DFT results

PBE0-D3(BJ)//ωB97X-D3(BJ) run on gas-phase oxidative addition Ru(acac)2(CO) + NH3 → RuH(acac)2(NH2)(CO), acac: acetylacetonate (remark: the same calculation in ωB97M-V missed its lab check on transition metals' reaction enthalpies; a species has a lower, rearranged form; the path may end in a higher isomer of the product) finished: H(products) − H(reactants) at 298 K = 117.4 kJ/mol
optB88-vdW//rev-vdW-DF2 run on adsorbed TaBr5 + adsorbed H → adsorbed TaBr4 + adsorbed HBr on Si-terminated TaSi2(10-12) (remark: this method puts whole depositions too far uphill) finished: reaction energy E_rxn, non-interacting separate adsorbates = 0.72 eV
binary-encounter-Bethe (BEB) theory on Hartree-Fock orbitals with an ωB97M-V threshold run on gaseous 4-NCC6H4NH2, name: 4-aminobenzonitrile (remark: not checked against measurements) finished: total electron ionization cross section at 10 eV = 0.315 Å², total electron ionization cross section at 12 eV = 0.980 Å², total electron ionization cross section at 15 eV = 2.36 Å², total electron ionization cross section at 20 eV = 5.49 Å², total electron ionization cross section at 30 eV = 10.7 Å², total electron ionization cross section at 50 eV = 15.4 Å²
ωB97M-V//r2SCAN+rVV10 with a CCSD(T) cluster correction run on amorphous SiO2 surface with 4.1 OH nm⁻², etch step (*O)3Si(OH) + HCl(g) → (*O)3SiCl + H2O(g) (HCl replacing OH), Si site with initial Si–O bond lengths of 1.59, 1.61, 1.64 and 1.65 Å, cell area 1.45 nm² (remark: r2SCAN+rVV10 missed its lab check on barriers; a lower path may exist; one patch of a glass that a learned potential made; one site of one small amorphous model; the surface is metastable, as it has a lower form) finished: activation energy Ea, referenced to the adsorbed state = 1.38 eV, TS energy relative to separated reactants = 0.99 eV, reverse barrier from the adsorbed products = 0.70 eV